Simulation summary

At the RPBE//rev-vdW-DF2 level, TiNCl2 adsorbed on N/Ti-terminated TiN(100) (remark: the same calculation in rev-vdW-DF2 missed its lab check) shows a formation energy w.r.t. Ti(s) + HCl(g) + NH3(g) + H2(g) of -3.44 eV.
According to r2SCAN+rVV10//rev-vdW-DF2, the Ru(C6H6)/Ru(10-11) adsorption system (remark: the same calculation in rev-vdW-DF2 missed its lab check) has an E_f [reference phases: Ru(s), CH4(g), H2(g)] of 5.46 eV.
According to r2SCAN+rVV10//rev-vdW-DF2, CH3C(CH)CH adsorbed on Mo(110) (remark: the same calculation in rev-vdW-DF2 missed its lab check) has a formation energy relative to CH4(g) and H2(g) of 2.39 eV.
According to optB88-vdW//rev-vdW-DF2, CH3CHC(O)CHCHCHCH adsorbed on Ir(111) (remark: the same calculation in rev-vdW-DF2 missed its lab check) has a formation energy referenced to gas-phase CH4, H2O and H2 of 5.53 eV.
At the r2SCAN level, interstitial H near the interface of Al2O3 on As-terminated In0.5Ga0.5As(001) (1.3 Å into the In0.5Ga0.5As from interface 2, the lower As-terminated (001) face of In0.5Ga0.5As against Al2O3, bonded to 1 As at charge +1, bonded to 1 As at charge -1, Fermi level at the VBM of In0.5Ga0.5As, against H2 molecules) (remark: one site in one model; not converged with the cell's size; not checked against measurements) shows a formation energy, charge state -1 of 0.53 eV.
According to HISS, interstitial molecular N2 in amorphous indium gallium oxide (In:Ga = 3:1) (site: beside a void, form at q = 0: N2 molecule, metal bonds: none on either N, EC − EF = 0 eV, reference: N2(g)) (remark: a learned potential made the glass; not checked against measurements; without dispersion; one site in one model) has a formation energy of the defect in the 0 charge state of 1.50 eV.
At the rev-vdW-DF2 level, Ni(PF3)3/NiSi(111) with mixed Ni/Si termination (remark: this method missed its lab check) shows a formation energy w.r.t. Ni(s) + HF(g) + PH3(g) + H2(g) of -6.97 eV.
At the HSE06 level, fluorine incorporated in place of oxygen in an amorphous oxide of In, Ga and Zn in the atomic ratio 1:2:1 (original site bonds O–Ga 1.84 Å, O–Zn 1.92 Å, O–In 2.10 Å, EF = E_CBM, chemical potentials from ½F2 and ½O2) (remark: a learned potential made the glass; not checked against measurements; one site in one model) shows a formation energy of the defect in the +1 charge state of -0.50 eV and a formation energy of the defect in the -1 charge state of 0.40 eV.
At the HISS level, interstitial O in amorphous In-Ga oxide (In:Ga = 1:2) (at a site where it rests at charge 0 as a peroxide ion, with O bonded to Ga at 1.95 Å, In at 2.36 Å, and O bonded to Ga at 1.91 Å, In at 2.17 Å, Fermi level at the conduction band minimum, against ½O2) (remark: a learned potential made the glass; not checked against measurements, and a related check on crystals missed; one site in one model) shows a formation energy of the defect in the 0 charge state of 1.34 eV.
At the HISS level, a hole-induced peroxide defect (self-trapped holes, net charge +2) in amorphous In-Ga-Zn oxide of atomic ratio In:Ga:Zn = 2:1:3 (on atoms within a few Å of an O site at the top of the valence band, originally bonded to Zn at 2.00 Å, Zn at 2.00 Å, Zn at 2.05 Å, In at 2.14 Å, Fermi level at the conduction band minimum, against the perfect film) (remark: a learned potential made the glass; not checked against measurements, and a related check on crystals missed; one site in one model) shows a formation energy of the defect in the +2 charge state of 3.83 eV.
At the r2SCAN+rVV10//rev-vdW-DF2 level, Hf(CH3O)(MeCp)2(CH2) adsorbed on Si-terminated HfSi(210) (axes b < c < a) (remark: the same calculation in rev-vdW-DF2 missed its lab check) shows a formation energy w.r.t. Hf(s) + CH4(g) + H2O(g) + H2(g) of 10.62 eV.
According to r2SCAN, an O vacancy near the interface of Si2N2O on Si(001) (2.3 Å into the amorphous Si2N2O from interface 2, at a site bonded to 2 Si, Fermi level at the VBM of Si, against O2 molecules) (remark: one site in one model; not checked against measurements) has a formation energy, charge state 0 of 5.45 eV.
At the r2SCAN level, amorphous Ga2O3 with one O atom replaced by F (in place of an O atom that had three Ga neighbors at 1.81, 1.87 and 1.92 Å, Fermi level at the bottom of the conduction band, with 1/2 F2 and 1/2 O2 as references) (remark: a learned potential made the glass; not checked against measurements; one site in one model; includes a lasting rearrangement of the glass) shows a formation energy of the defect in the -1 charge state of 0.54 eV.
At the HSE06 level, fluorine incorporated in place of oxygen in an amorphous oxide of In, Ga and Zn in the atomic ratio 3:1:2 (fourfold oxygen site, In–O bonds of 2.10, 2.18, 2.21 and 2.27 Å before substitution, εF at the CBM, ½F2 and ½O2 as references) (remark: a learned potential made the glass; not checked against measurements; one site in one model; in a larger cell the conduction band may take its electrons; includes a lasting rearrangement of the glass) shows a formation energy of the defect in the -1 charge state of 1.45 eV.
According to optB88-vdW//rev-vdW-DF2, SiI2N(C(CH3)(NCH3))(CH3)* on CoSi(100) (Co/Si termination) (remark: the same calculation in rev-vdW-DF2 missed its lab check) has a formation energy against CH4(g), NH3(g), SiH4(g), HI(g) and H2(g) of -0.41 eV.
According to RPBE//rev-vdW-DF2, PF2/NiAl(110) with mixed Al/Ni termination (remark: the same calculation in rev-vdW-DF2 missed its lab check) has a formation energy referenced to gas-phase HF, PH3 and H2 of -0.84 eV.
At the HSE06 level, amorphous indium zinc oxide (1:1 In:Zn) with one O replaced by N (averaged over 5 defect sites whose anion is coordinated to 1 In and 3 Zn, electron chemical potential at the CBM, atomic reservoirs ½N2 and ½O2) (remark: a learned potential made the glass; not checked against measurements, and a related check on crystals missed) shows a formation energy of the defect in the -1 charge state of 4.22 eV.
According to r2SCAN, nitrogen incorporated in place of oxygen in an amorphous oxide of In, Ga and Zn in the atomic ratio 10:1:1 (fourfold oxygen site, In–O bonds of 2.09, 2.15, 2.26 and 2.42 Å before substitution, εF at the CBM, ½N2 and ½O2 as references) (remark: a learned potential made the glass; not checked against measurements, and a related check on crystals missed; a single hole may be bound too weakly; one site in one model) has a formation energy of the defect in the 0 charge state of 4.64 eV.
According to HSE06, amorphous gallium zinc oxide (1:2 Ga:Zn) with one O replaced by F (O site, original bond lengths 1.89 Å (Ga) and 1.96, 2.01, 2.02 Å (Zn), Fermi energy at the CBM, relative to ½F2 and ½O2) (remark: a learned potential made the glass; not checked against measurements; one site in one model) has a formation energy of the defect in the +1 charge state of -0.69 eV.
According to optB88-vdW//rev-vdW-DF2, COOH adsorbed on Al-terminated Al3Ti(110) (remark: the same calculation in rev-vdW-DF2 missed its lab check) has a formation energy referenced to gas-phase H2O, CH4 and H2 of 1.28 eV.
At the HSE06 level, V_O near the a-HfO2/a-Al2O3 interface (with the Fermi level at the a-HfO2 VBM and O2 molecules as reference state, 1.7 Å into a-HfO2 from interface 2, bonds to 1 aluminum and 2 hafnium) (remark: one site in one model; includes a wider rearrangement of the stack; the carrier is trapped on other atoms nearby; not converged with the cell's size; not checked against measurements) shows a formation energy, charge state +1 of 1.72 eV.
According to DD-PBE0, fluorine incorporated in place of oxygen in an amorphous oxide of In, Ga and Zn in the atomic ratio 2:1:1 (on a fourfold O site with Zn (1.91, 1.95 Å) and In (2.18, 2.28 Å) neighbors in the pristine host, Fermi energy at the conduction band edge, with respect to ½F2 and ½O2) (remark: a learned potential made the glass; not checked against measurements; one site in one model; includes a lasting rearrangement of the glass) has a formation energy of the defect in the -1 charge state of 0.96 eV.
At the rev-vdW-DF2 level, AlH(Me-amd)* on Ni(111) (Me-amd: N,N'-dimethylacetamidinate) (remark: this method missed its lab check; some starts fell apart, so it may be short-lived) shows a formation energy w.r.t. Al(s) + CH4(g) + NH3(g) + H2(g) of 1.85 eV.
At the optB88-vdW//rev-vdW-DF2 level, IrH adsorbed on Si-terminated IrSi(011) (axes b < a < c) (remark: the same calculation in rev-vdW-DF2 missed its lab check) shows a reaction energy for formation from Ir(s) and H2(g) of 0.59 eV.
According to r2SCAN, an O vacancy near the interface of Al2O3 on 4H-SiC(0001) (2.9 Å into the amorphous Al2O3 from interface 1, the Si face, (0001), of 4H-SiC against Al2O3, at a site bonded to 3 Al, Fermi level at the VBM of 4H-SiC, against O2 molecules) (remark: one site in one model; includes a wider rearrangement of the stack; not converged with the cell's size; a lower structure may be missing; not checked against measurements) has a formation energy, charge state +2 of 3.82 eV.
At the optB88-vdW//rev-vdW-DF2 level, the AlHCl/Cu(111) adsorption system (remark: the same calculation in rev-vdW-DF2 missed its lab check) shows a reaction energy for formation from Al(s) and HCl(g) of -1.83 eV.
At the optB88-vdW//rev-vdW-DF2 level, SiHF adsorbed on Si-terminated NiSi2(111) (remark: the same calculation in rev-vdW-DF2 missed its lab check) shows a formation energy referenced to gas-phase HF, SiH4 and H2 of -1.44 eV.
At the r2SCAN+rVV10//rev-vdW-DF2 level, SiH2F bound to the silicon-terminated (10-11) face of hexagonal-phase MoSi2 (remark: the same calculation in rev-vdW-DF2 missed its lab check; the surface itself rearranges; a pose with a barely broken bond is lower; some starts fell apart, so it may be short-lived) shows a formation energy referenced to gas-phase HF, SiH4 and H2 of -2.00 eV.
According to HISS, amorphous indium zinc oxide (2:1 In:Zn) with one O replaced by Cl (on a fourfold O site with Zn (1.96, 2.04 Å) and In (2.13, 2.20 Å) neighbors in the pristine host, Fermi energy at the conduction band edge, with respect to ½Cl2 and ½O2) (remark: a learned potential made the glass; not checked against measurements; one site in one model) has a formation energy of the defect in the +1 charge state of 1.92 eV.
At the HISS level, an O vacancy near the interface of amorphous Al2O3 on β-Ga2O3(-201) (3.4 Å into the amorphous Al2O3 from interface 2, at a site bonded to 3 Al, Fermi level at the VBM of β-Ga2O3, against O2 molecules) (remark: one site in one model; a nearby site is lower; a lower state of another sort isn't counted; a lower structure may be missing; not checked against measurements) shows a formation energy, charge state +2 of -2.97 eV.
According to r2SCAN, F on O's site in amorphous Ga-Zn oxide (Ga:Zn = 1:1) (at an O site originally bonded to Ga at 1.80 Å, Zn at 1.85 Å, Zn at 1.96 Å, Fermi level at the conduction band minimum, against ½F2 and ½O2) (remark: a learned potential made the glass; not checked against measurements; one site in one model; includes a lasting rearrangement of the glass) has a formation energy of the defect in the +1 charge state of -0.38 eV.
According to r2SCAN+rVV10//rev-vdW-DF2, atomic O adsorbed on Rh(111) precovered with 11.9 O per nm² (1.01 nm² cell) (remark: the same calculation in rev-vdW-DF2 missed its lab check on clean surfaces; the slab's lower magnetic state isn't used) has a formation energy relative to H2O(g) and H2(g) of 1.37 eV and a ΔΔE_ads vs. clean surface (positive = weaker binding) of 1.21 eV.